Computed values

Formula  Symmetry  System  Theory  Remark  Result
α-cristobalite SiO2(101) surface with 4.9 single silanol groups per nm²  -  Hf atom (in C8H20HfN2; bonded to 2 N, and to 2 O of the surface) of the adsorbed product of the step O-Hf(NEt2)3* + H → O-Hf(NEt2)2* + HNEt2 (earlier: Hf(NEt2)4 binds at O-H and loses NEt2 as HNEt2), coverage 0.61 per nm²  r²SCAN ΔSCF on r²SCAN+rVV10 geometries  not checked against measurements; the product may have lower forms; about the mean of a spin-split line; less sure for a transition metal in a compound  core-level Hf 4f7/2 binding-energy shift (relative to Hf bonded to 4 N in gaseous Hf(NEt2)4) 0.41 eV; initial-state part of the Hf 4f7/2 shift (relative to Hf bonded to 4 N in gaseous Hf(NEt2)4) 1.02 eV; final-state (screening) part of the Hf 4f7/2 shift (relative to Hf bonded to 4 N in gaseous Hf(NEt2)4) -0.61 eV
an O vacancy near the interface of amorphous Al2O3 on ZnO(11-20)  -  5.3 Å into the amorphous Al2O3 from interface 1, at a site bonded to 3 Al  TASK  one site in one model; one charge is only metastable; includes a wider rearrangement of the stack; not converged with the cell's size; a lower structure may be missing; the same calculation in HSE06 missed its lab check  +2/+1 CTL relative to the ZnO VBM 3.85 eV; +2/0 CTL relative to the ZnO VBM 2.90 eV
gaseous RhF(NH2)  -  name: amidofluororhodium  G0W0@ωB97X-D3(BJ)//ωB97X-D3(BJ)  not checked against measurements; a ground state's spin is unsure  BE of occupied level 13 (levels counted from the highest, degeneracies grouped) 16.1 eV; BE of occupied level 14 (levels counted from the highest, degeneracies grouped) 16.9 eV; BE of occupied level 15 (levels counted from the highest, degeneracies grouped) 17.2 eV; BE of occupied level 16 (levels counted from the highest, degeneracies grouped) 26.3 eV; BE of occupied level 17 (levels counted from the highest, degeneracies grouped) 27.0 eV; BE of occupied level 18 (levels counted from the highest, degeneracies grouped) 34.2 eV
*(CH3)3CNH2 → *CH3C(CH2)(CH3)NH2 + *H on C2H5*-precovered Ru(0001), 4.9 C2H5* nm⁻²  -  1.02 nm² cell  harmonic transition-state theory on optB88-vdW//rev-vdW-DF2  the same calculation in rev-vdW-DF2 missed its lab check on clean surfaces' barriers; the layer rearranges into a higher form than its reference, and a lower one may exist; the layer has a lower arrangement that the search missed; the search may have missed a lower arrangement of the layer; may be too fast, as any rise to the separated fragments isn't counted  log₁₀ of the forward rate constant k_f (s⁻¹) at 200 °C 4.8; log₁₀ of the forward rate constant k_f (s⁻¹) at 300 °C 6.1; log₁₀ of the forward rate constant k_f (s⁻¹) at 400 °C 7.0
RuAl  Pm-3m  Br trapped at a vacancy of Al, Br next to 8 Ru and 6 Al  PBEsol on rescaled r²SCAN geometries  not checked against measurements; the small cell strains the interstitial, raising its energy; the lone vacancy reconstructs, with one Ru atom moved from its own site to a site of Al  binding energy of interstitial bromine to the vacancy excluding ZPE (positive for attraction) 6.73 eV; energy released when the vacancy captures an interstitial Br atom (positive if exothermic, with r²SCAN zero-point correction) 6.75 eV
rhombohedral yttrium oxyfluoride  R-3m, rhombohedral  interstitial Li  DFT-r2SCAN  this charge state isn't settled  d_min(Li–F), q = -1 2.00 angstrom
one Sr adatom on free-standing monolayer 1H-MoS2 with a 21.8° pentagon-heptagon tilt boundary containing S-S bonds  -  -  r²SCAN+rVV10  this method missed its lab check  E_ads at the most favorable site, referenced to the isolated atom, positive for binding 4.40 eV; E_TS (through-sheet penetration, free atom = 0) 0.35 eV; energy relative to bulk Sr at its deepest site -2.42 eV; energy relative to bulk Sr at the transition state for passing through 2.33 eV; energy of the lowest-energy site referenced to the adatom on the pristine sheet -2.64 eV; transition-state energy for passing through the sheet, relative to an adatom on the pristine sheet 2.11 eV
ZrSSe/SnSe2 van der Waals bilayer midway between AbC AbC and AbC BcA stacking, upper ZrSSe layer with Se facing SnSe2, S facing vacuum and Zr in between  -  sites lettered from the bottom, anions in capitals, strained to a common lattice  HSE06-D3(BJ) on r²SCAN+rVV10 geometries  not checked against measurements  potential step (top vacuum minus bottom vacuum) 75.2 mV
monolayer GaSe-type AlTe on a polar α-In2Se3-type In2S3 monolayer  -  1×1 on 1×1 cells, the polar layer strained to fit, as the polar layer's dipole switches from away from GaSe-type AlTe to toward it  optB86b-vdW  not checked against measurements; rough, as the gap is nearly or fully closed; sensitive to the choice of valence shells  (E_final − E_initial)/A 3.02 meV/Å²
reaction Ir(cod)(Cp)* → Ir(cyclo[CCHCHCHCH])(cod)* + H* on Ir(211) precovered with 5.5 H per nm²  -  1.82 nm² cell, cod: 1,5-cyclooctadiene  RPBE//rev-vdW-DF2  the barrier may be far too high, as the path may not begin at the reactant's lowest pose  apparent activation barrier, referenced to the gas-phase reactant 1.12 eV
the aqueous cleavage of the Ge-N bond of Ge(OH)3-NHGeH3 (a cluster model of germanium oxynitride) by water  -  3 further explicit waters, in pure water, associative path  PBE0-D3(BJ)/SMD//B3LYP-D4  this method missed its lab check  ΔG of the reactant complex vs. separated reactants (25 °C) 5.3 kJ/mol; ΔG(separated reactants → TS1) for Ge-O formation with 2 H transfers at 25 °C 49.1 kJ/mol; Gibbs free energy change for forming the intermediate adduct from the separated reactants at 25 °C 0.2 kJ/mol; ΔG(isolated reactants → transition state 2) for cleavage of the Ge–N bond at 25 °C 12.6 kJ/mol; ΔG of the product complex vs. separated reactants (25 °C) 2.7 kJ/mol
GaAl3P4  P-43m, cubic  W substitutional on Ga, an ordered alloy  DD-RSH-CAM  -  PL FWHM (300 K, hole capture, initial charge 0) 0.26 eV
adsorbed cyclo[C(CH3)N(CH3)SiHN(CH3)] on Ni–Si-terminated NiSi(010) (lattice setting b < a < c)  -  -  rev-vdW-DF2  -  shortest C–Ni bond length between adsorbate and surface 2.11 angstrom; shortest C–Si bond length between adsorbate and surface 2.38 angstrom; shortest N–Si bond length between adsorbate and surface 1.86 angstrom; shortest Si–Ni bond length between adsorbate and surface 2.26 angstrom; shortest adsorbate-surface Si-Si bond length 2.80 angstrom; intramolecular C–C bond length of the adsorbed species 1.51 angstrom
Rh(CH2CHCH2)(CO)2 adsorbed on Rh(111) with a precoverage of 6.0 NH nm⁻²  -  1.01 nm² cell  r²SCAN+rVV10//rev-vdW-DF2  the same calculation in rev-vdW-DF2 missed its lab check on clean surfaces; the layer rearranges into a higher form than its reference, and a lower one may exist; the slab's lower magnetic state isn't used  adsorbate binding energy (negative = attractive) -2.85 eV; adsorption energy difference from the bare surface (positive if weaker) 0.93 eV
a-HfO2/a-Al2O3 stack  -  O atom (bonded to 3 Al at 1.76 to 1.79 Å; 4.6 Å from the defect's centre; 3.4 Å into the amorphous Al2O3 from the interface) at an O vacancy (charge 0; 5.1 Å into the amorphous Al2O3 from the interface) in a stack  HSE06 ΔSCF  atoms' shifts narrowly missed their lab check; one small model of the interface  O 1s binding energy shift with respect to the same atom without the defect -0.16 eV
initially clean, unterminated 4H-SiC(11-20) after adsorbing 18.6 nm⁻² of Cl  -  1.07 nm² cell  rev-vdW-DF2//r²SCAN+rVV10  a rebuilt layer, which a real surface needn't reach; r2SCAN+rVV10 missed its lab check on level shifts  modification-induced vacuum level shift, measured against the potential deep inside the slab -0.12 eV